Simulation summary

SCAN+rVV10 run on Ir4HgIn3 (space group P4/mmm) finished: N(E) within ~0.2 eV of EF = 0.229 states/eV per atom
BEEF-vdW run on TiNb2TaSi4 (space group Pmm2) (remark: doubtful) finished: N(E) within ~0.2 eV of EF = 0.434 states/eV per atom
HSE03 run on RuIr3 (space group Pm-3m) finished: N(E) within ~0.2 eV of EF = 0.691 states/eV per atom, mean Fermi velocity ⟨vF⟩ = 8.220 10⁵ m/s
DFT-LDA run on WRu4NiAl2 (space group R-3m), biaxial ε∥ = +2.4%, (10-10) plane finished: N(E) within ~0.2 eV of EF = 0.737 states/eV per atom
r2SCAN+rVV10 run on WMo3N4 (space group C2/m) finished: N(E) within ~0.2 eV of EF = 0.412 states/eV per atom
revTPSS run on Ru2B3 (space group P6_3/mmc), strained +1.12% in shear between [11-20] and [0001] finished: N(E) within ~0.2 eV of EF = 0.203 states/eV per atom
r2SCAN-L run on PdCu2Al3 (space group P4/mmm), biaxial ε∥ = -0.8%, (001) plane finished: N(E) within ~0.2 eV of EF = 0.233 states/eV per atom, mean in-plane stress (negative in compression) = -0.669 GPa
BEEF-vdW run on Mg3Y3Au2Cu (space group P-62m), biaxial ε∥ = +1.2%, (11-20) plane finished: N(E) within ~0.2 eV of EF = 0.783 states/eV per atom
PBEsol+SOC run on La2NiVO6 (space group R-3) finished: N(E) within ~0.2 eV of EF = 0.505 states/eV per atom, largest on-site spin moment = 1.379 μ_B, maximum on-site orbital magnetic moment (absolute value) = 0.125 μ_B
DFT (PBEsol) run on VNi5As (space group P4/mmm) finished: N(E) within ~0.2 eV of EF = 0.976 states/eV per atom, spin polarization P close to the Fermi level = 33.06 %, largest on-site spin moment = 0.591 μ_B
hybrid DFT (HSE06) run on Nb4Mo3Ni2 (space group P-3m1) finished: N(E) within ~0.2 eV of EF = 0.825 states/eV per atom
hybrid DFT (HSE06) run on TiGe2 (space group I4/mmm), on the lattice of WGe2 finished: N(E) within ~0.2 eV of EF = 0.643 states/eV per atom, mean Fermi velocity ⟨vF⟩ = 5.830 10⁵ m/s
r2SCAN+rVV10 run on Ta4IrCu3 (space group Pmmm) finished: N(E) within ~0.2 eV of EF = 0.736 states/eV per atom
TM run on Ta2TiMoSi4 (space group Pmm2), -0.5% strain applied along the [010] axis finished: N(E) within ~0.2 eV of EF = 0.425 states/eV per atom
vdW-DF3-opt1 run on Hg2Cu2S3Te (space group Cm) finished: N(E) within ~0.2 eV of EF = 0.543 states/eV per atom
DFT (PBEsol) run on Ta2B (space group I4/mcm) finished: N(E) within ~0.2 eV of EF = 0.459 states/eV per atom